Simulation summary

compound, symmetry, system, theory, remark, result
RbO2F2 (010), #12, film 8.8 angstroms in thickness, DFT (PBEsol), -, mean distance to the closest neighbouring atom 1.807 Å; geometric slab thickness excluding atomic radii 5.873 Å; minimum nearest-neighbour distance 1.166 Å
Co2PtNi3, R-3m, "(0001) surface, 6.2 Å film", PET-OMat-S (machine-learned potential), -, surface formation energy 1.62 J/m²
Ca3InO, #221, "Na replacing Ca (NaCa), 8.33% Na substitution", DFT (r2SCAN), -, electronic density of states near the Fermi level (within about 0.4 eV) 0.467 states/eV per atom
Ni3Sn (100), #139, film 3.8 angstroms in thickness, DFT-LDA, -, E_vac − EF 4.77 eV
WP2, Cmc21, "Pb substituting for W, 1 in 12", DFT (PBEsol), -, substitution energy E_sub 5.45 eV
WCrFeAl, F-43m, -, DFT (PBEsol), -, "c12 177.9 GPa; c44 138.9 GPa; maximum spin magnetic moment on a single atom 0.649 μB; ν (Hill average) 0.287; speed of sound (longitudinal, polycrystalline) 6.222 km/s; polycrystalline transverse sound velocity 3.403 km/s"
ScCu4Sn, #216, "Co replacing Cu (CoCu), 1/16 substitution", DFT (r2SCAN), -, lattice parameter a 7.026 Å; average bond length at the dopant site (6 nearest neighbors) 2.498 Å; relative change in volume per atom -1.050 %
Ga4NAs3, #38, "neutral As vacancy defect (VAs) (site 2 of 2), 32-atom supercell", SCAN+rVV10, -, electronic density of states near the Fermi level (within about 0.4 eV) 0.096 states/eV per atom
InTeS (001), #14, film 13.2 angstroms in thickness, DFT (r2SCAN), -, IP 5.56 eV
UCuBi2 (100), #129, film 6.8 angstroms in thickness, DFT (PBEsol), not the ground state, electronic density of states near the Fermi level (within about 0.2 eV) 2.040 states/eV per atom; spin polarisation in the vicinity of the Fermi level 76.78 %; maximum spin magnetic moment on a single atom 2.232 μB
Mg2NbPd3, P4/mmm, "(110) surface, 10.3 Å film", hybrid DFT (HSE06), -, E_vac − EF 4.04 eV
SrCuBi (11-20), #187, film 18.2 angstroms in thickness, TM, -, electronic density of states near the Fermi level (within about 0.2 eV) 0.251 states/eV per atom
V2Ru3, #139, "Ti replacing vanadium (Ti_V), 1/10 substitution", r2SCAN+rVV10, -, substitution energy E_sub -0.76 eV
Ga7PAs5Sb, #8, "neutral As vacancy defect (VAs) (site 2 of 5), 42-atom supercell", hybrid DFT (HSE06), -, computed largest eigenvalue gap in the neighborhood of the Fermi level 0.477 eV; computed occupied-unoccupied gap 0.000 eV
Hf2CSe MAX phase (11-20), -, film 6.8 angstroms in thickness, hybrid DFT (HSE06), -, electronic density of states near the Fermi level (within about 0.2 eV) 0.432 states/eV per atom
Mg3S2Se (010), #9, film 6.1 angstroms in thickness, DFT (r2SCAN), -, conduction band minimum below the vacuum level 2.80 eV
Cs4H3Br, Pmmm, -, HSEsol, doubtful, me* 0.61 m_e
CuInSnTe2Se2, #1, -, PET-MAD-S 1.6+D3(BJ) (machine-learned potential), -, V/N 29.2 Å3/atom
Cs2SiH6, Fm-3m, "neutral Si vacancy, 36-atom cell, from the pure elements", DFT-LDA, doubtful: it includes the strain energy of another functional's geometry, energy of formation 2.19 eV
TiSn3S6Te2, P3m1, -, HSE06+D3(BJ), doubtful, electronic density of states near the Fermi level (within about 0.4 eV) 0.161 states/eV per atom
Zr5Sn3S, #193, "neutral Zr-on-Sn antisite (ZrSn), 36-atom cell, μi = μi(pure element)", r2SCAN+D3(BJ), doubtful: it includes the strain energy of another functional's geometry, energy of formation 2.54 eV
WTe2, -, freestanding sheet, HLE17, -, IP 5.85 eV
V2Sn2S5Se3, #6, "Ga replacing Sn (Ga_Sn) (next to 3 S and 3 Se), 1/4 substitution", HSE06+D3(BJ), "doubtful: the cells may differ in a second way, such as a distortion that only some of them made, so their differences needn't come from the stated change", net spin magnetic moment per cell 3.685 μB; maximum spin magnetic moment on a single atom 1.450 μB
FeIr2Zn, #123, "Mn replacing Ir (MnIr), 1/16 substitution", DFT (PBEsol), -, lattice parameter a 2.707 Å; unit-cell parameter c 7.123 Å; average bond length at the dopant site (12 nearest neighbors) 2.638 Å; relative change in volume per atom -0.415 %